Calculated properties

Mg4SeTe3 in P-4m2, P substituting for Se, 1 in 4 / GGA-PBEsol / total spin magnetic moment of the cell 1.001 μ_B / maximum local spin moment 0.262 μ_B
Ge3Si3N8 in R-3m / PW91 / calculated maximum bandgap in the neighbourhood of the Fermi energy 2.623 eV / calculated ε(lowest unoccupied) − ε(highest occupied) 2.623 eV
wurtzite indium(III) phosphide (10-10), 3.6 Å thin film / MACE-MPA-0+D3(BJ) (machine-learned potential) / surface energy σ 0.63 J/m^2 [observed: InP (F-43m): surface energy = 0.86 J/m² (single crystal, (110) face, indentation bend fracture)]
Nb2MoN3 in P-6m2 / DFT-LDA (remark: doubtful) / D(E) averaged from about 0.4 eV below to about 0.4 eV above EF 0.311 states/eV per atom
Co5AgPd in P21/m / GGA-PBE / average distance d_avg from Pd to the 12 nearest atoms 2.674 Å / average distance d_avg from Ag to the 12 nearest atoms 2.687 Å
W4Mo (0001) in R-3m, 9.1 Å thin film / MACE-MPA-0 (machine-learned potential) / surface energy σ 3.92 J/m^2
cubic K2LiAlF6 / GGA-PBE / longitudinal wave speed cL in a polycrystal 5.152 km/s / shear sound speed (polycrystalline) 2.764 km/s / Debye temperature from elastic wave velocities 394.0 K
Sc2F3Br3 in R3, sheet, 5 layers / PBE+D3(BJ) / ⟨dNN⟩ 2.283 Å / vertical height h between the lowest and highest atoms 24.96 Å / mean spacing of neighbouring layers 5.584 Å
orthorhombic barium disilicide in Pnma, Ga replacing Si (site 1 of 3), 1 out of 16 / HSE03 / calculated maximum bandgap in the neighbourhood of the Fermi energy 0.426 eV / calculated ε(lowest unoccupied) − ε(highest occupied) 0.261 eV / total spin magnetic moment of the cell 1 μ_B / maximum local spin moment 0.087 μ_B [observed: undoped BaSi2 (orthorhombic BaSi2 type, Pnma): band gap = 1.3 eV (300 K, indirect)]
InAlTe2 in R-3m, neutral In interstitial, 28-atom cell, from the pure elements / PET-OMAD-S (machine-learned potential) / ΔEf 1.49 eV
C in Fd-3m, neutral C vacancy, 54-atom cell, from the pure elements / SevenNet-0 (machine-learned potential) / ΔEf 5.39 eV [observed: C (graphite, P63/mmc): vacancy formation energy = 7 eV]
TiMoS2Te2 in P-6m2, Bi replacing Mo, 25% Bi doping / GGA-PBE / D(E) averaged from about 0.4 eV below to about 0.4 eV above EF 0.603 states/eV per atom